unsupported 5-cation-layer Hf0.5Zr0.5O2 (211) slab cleaved from the antipolar Pbca phase, indexed on a 10.0 × 5.2 × 5.1 Å cell, Hf and Zr in alternate planes, bare | PBEsol on r2SCAN+rVV10 geometries (remark: not checked against measurements) | surface energy (mean of both faces): 1.2 J/m2 | energy relative to the bulk monoclinic (P21/c) phase: 391.0 meV per cation | energy of the crystal that it was cut from relative to the bulk monoclinic (P21/c) phase: 40.9 meV per cation | magnitude of the difference between its faces' vacuum levels: 0.04 eV